We ran HSE06 ΔSCF on r2SCAN+rVV10 geometries on an F atom (bonded to Ti of the surface; F-surface Ti 1.95 Å) of reacted NF3 (split into NO (with O from the slab, with no bond to the surface) and 3 × F (on Ti)) on clean anatase-TiO2(101) slab (coverage 0.86 per nm²) (remark: not checked against measurements; other products may be lower; less sure, as electrons probably drifted into a level that the hole pulls down) and found that its core-level F 1s binding-energy shift (relative to F bonded to N in gaseous NF3) is -5.02 eV. We ran HSE06 on r2SCAN geometries on an O atom (bonded to 1 In, 1 Ga and 2 Zn; 3.82 Å from the defect) at interstitial H (charge +1; as a hydroxyl; nearest metals Zn at 2.2 Å, Zn at 2.6 Å, Ga at 2.7 Å, Ga at 2.8 Å and In at 2.9 Å) in amorphous In-Ga-Zn-O (In:Ga:Zn = 1:2:1) (remark: such values missed their lab check; a learned potential made the glass) and found that its quadrupole coupling C_Q of ¹⁷O is 1.37 MHz. We ran LAK on r2SCAN geometries on an O atom (bonded to 2 Ga and 1 Zn; 3.62 Å from the defect) at interstitial H (charge +1; as a hydroxyl; nearest metals Ga at 2.4 Å, Zn at 2.5 Å, Ga at 2.6 Å, Ga at 3.0 Å and Ga at 3.1 Å) in amorphous Ga-Zn mixed oxide with a molar Ga-to-Zn ratio of 2:1 (remark: such values missed their lab check; a learned potential made the glass) and found that its quadrupole coupling C_Q of ¹⁷O is 3.76 MHz. We ran ωB97M-V//ωB97X-D3(BJ) on the gas-phase protolysis Sc(MeCp)3 + HCOOH → Sc(HCOO)(MeCp)2 + MeCpH (MeCpH: 1-methylcyclopentadiene) and found that its Eckart tunneling factor at the highest transition state (100 °C) is 1, its Eckart tunneling factor at the highest transition state (200 °C) is 1, its Eckart tunneling factor at the highest transition state (300 °C) is 1 and its Eckart tunneling factor at the highest transition state (400 °C) is 1.